Simulation summary

Q: What does TASK give for Sr2ZrO2Se2 (space group I4/mmm) (lattice fixed to that of Sr2ZrO2S2)?
A: The onset of strong absorption (10 per μm) is 3.421 eV, the reflectance at 589 nm is 16.32 %, the refractive index at 589 nm is 2.355, the extinction coefficient at 589 nm is 0.000, the refractive index at 193 nm is 2.749 and the extinction coefficient at 193 nm is 0.983.

Q: What does MS1 give for GaSeCl (space group Pmmn)?
A: The onset of strong absorption (10 per μm) is 2.640 eV, the reflectance at 589 nm is 24.51 %, the refractive index at 589 nm is 2.959, the extinction coefficient at 589 nm is 0.068, the refractive index at 193 nm is 2.211 and the extinction coefficient at 193 nm is 1.467.

Task: estimate the PBEsol result for Al3InP4S12Se4 (space group P1) (on the lattice of Al3GaP4S12Se4).
Answer: onset of strong absorption (10 per μm) 2.876 eV, reflectance at 589 nm 24.54 %, refractive index at 589 nm 2.964, extinction coefficient at 589 nm 0.004, refractive index at 193 nm 2.022 and extinction coefficient at 193 nm 1.853

Q: What does r²SCAN give for Ba4Ga6O12S (space group I-43m)?
A: The onset of strong absorption (10 per μm) is 4.554 eV, the reflectance at 589 nm is 8.416 %, the refractive index at 589 nm is 1.817, the extinction coefficient at 589 nm is 0.000, the refractive index at 193 nm is 1.885 and the extinction coefficient at 193 nm is 0.482.